DFT results

## ordered Ga0.4Al0.6As (Cm, no. 8), neutral Ga antisite on the As site (site 2 of 5), cell size N_atoms = 30
GGA-PBEsol results
calculated max. energy gap near E_F: 0.851 eV
calculated energy separation between the highest filled and lowest empty states: 0.000 eV

## MoCo2, film with its surfaces parallel to the (001) planes, ~8 Å thick ({0001} of the parent hexagonal lattice), outermost Co replaced by Al
HSE results
calculated energy gap: 0.00 eV

## Ni13Al3 (Amm2, no. 38), Pb substitutional on Al (next to 2 Al and 10 Ni), 1 out of 6
r²SCAN results
remark: doubtful
substitutional energy: 2.96 eV

## Cu3AsTe4 (110) surface (Pmn2_1, no. 31), thickness t = 10.9 Å
HSE results
workfunction: 5.52 eV